Relaxed structures from a DFT study of the gas-phase reaction Hf(MeCp)2(CH3)2 + Si(NH2)4 → Hf(MeCp)(CH3)2(NH2) + Si(NH2)3(cyclo[C(CH3)CHCHCHCH]); second reactant: a molecular model of an amino group, surface modeled: silicon nitride

They can include metastable forms and fragments. Learned potentials proposed many of the starting structures.

A free molecule (8 C, 15 H, 1 Hf and 1 N atoms, singlet), relaxed in ωB97X-D3(BJ):
25
pbc="F F F"
Hf 0.086 0.156 0.848
C 0.246 2.358 0.468
H -0.215 2.898 1.318
H -0.298 2.673 -0.441
H 1.282 2.728 0.376
C -2.122 -0.077 1.142
H -2.435 -1.094 1.435
H -2.701 0.2 0.243
H -2.445 0.605 1.953
C -0.839 0.085 -2.531
H -1.884 -0.099 -2.24
H -0.683 1.173 -2.581
H -0.697 -0.321 -3.546
C 0.117 -0.559 -1.566
C -0.125 -1.726 -0.794
H -1.05 -2.303 -0.794
C 1.032 -1.998 -0.016
H 1.149 -2.819 0.691
C 1.992 -0.998 -0.3
H 2.981 -0.91 0.15
C 1.427 -0.108 -1.253
H 1.907 0.778 -1.669
N 0.948 -0.176 2.669
H 1.682 -0.81 2.95
H 0.647 0.342 3.488

The products' complex (14 C, 28 H, 1 Hf, 4 N and 1 Si atoms, singlet), relaxed in ωB97X-D3(BJ):
48
pbc="F F F"
Hf 0.381 -0.623 -1.227
C -1.327 -1.7 -2.307
H -1.116 -2.234 -3.248
H -2.084 -0.926 -2.547
H -1.84 -2.431 -1.652
C -0.002 1.525 -1.902
H -0.961 1.948 -1.56
H 0.786 2.241 -1.604
H -0.029 1.55 -3.007
C 1.093 -0.708 -4.69
H 1.739 -1.077 -5.503
H 0.113 -1.196 -4.79
H 0.952 0.373 -4.837
C 1.715 -0.992 -3.352
C 1.701 -2.23 -2.656
H 1.199 -3.137 -2.988
C 2.434 -2.078 -1.455
H 2.61 -2.856 -0.712
C 2.902 -0.741 -1.398
H 3.51 -0.302 -0.607
C 2.46 -0.076 -2.567
H 2.647 0.966 -2.822
C -0.986 2.62 1.411
H -1.171 3.572 1.933
H -1.79 2.507 0.668
H -0.049 2.731 0.846
C -0.96 1.462 2.43
C -0.027 1.73 3.567
H 1.043 1.923 3.447
C -0.697 1.685 4.746
H -0.266 1.814 5.741
C -2.112 1.424 4.468
H -2.894 1.329 5.225
C -2.275 1.315 3.125
H -3.219 1.136 2.603
N -1.513 -0.178 0.182
H -2.027 0.679 0.05
H -2.14 -0.955 0.018
Si -0.445 -0.304 1.618
N -0.646 -1.211 3.051
H -0.502 -2.203 3.109
H -0.961 -0.791 3.91
N 0.121 -1.932 0.652
H -0.596 -2.644 0.555
H 0.931 -2.399 1.042
N 1.094 0.301 0.883
H 1.284 1.29 0.966
H 1.918 -0.2 1.189

The products' complex (14 C, 28 H, 1 Hf, 4 N and 1 Si atoms, singlet), relaxed in ωB97X-D3(BJ):
48
pbc="F F F"
Hf 0.522 -0.239 -1.404
C -1.126 -0.755 -2.91
H -1.634 0.2 -3.15
H -0.847 -1.211 -3.874
H -1.908 -1.411 -2.477
C 0.717 2.007 -1.75
H -0.116 2.62 -1.371
H 0.748 2.17 -2.846
H 1.65 2.45 -1.354
C 1.106 -3.461 -2.673
H 0.776 -3.926 -1.732
H 0.22 -3.307 -3.306
H 1.77 -4.175 -3.186
C 1.815 -2.162 -2.415
C 1.939 -1.071 -3.316
H 1.509 -1.027 -4.316
C 2.695 -0.05 -2.691
H 2.948 0.917 -3.122
C 3.036 -0.495 -1.394
H 3.599 0.071 -0.653
C 2.5 -1.798 -1.228
H 2.595 -2.425 -0.339
C -0.624 2.811 1.55
H -0.707 3.692 2.207
H 0.406 2.786 1.162
H -1.282 2.999 0.687
C -1.025 1.54 2.327
C -0.289 1.413 3.622
H 0.8 1.367 3.703
C -1.165 1.35 4.656
H -0.913 1.226 5.712
C -2.525 1.469 4.124
H -3.439 1.447 4.723
C -2.449 1.601 2.775
H -3.294 1.725 2.092
N -1.382 -1.194 2.483
H -1.761 -0.844 3.348
H -1.459 -2.189 2.376
Si -0.736 -0.157 1.29
N -0.348 -1.714 0.136
H -1.167 -2.21 -0.199
H 0.259 -2.414 0.547
N -1.468 0.423 -0.244
H -1.76 1.387 -0.29
H -2.2 -0.153 -0.639
N 1.003 0.179 0.918
H 1.366 1.076 1.207
H 1.645 -0.536 1.235
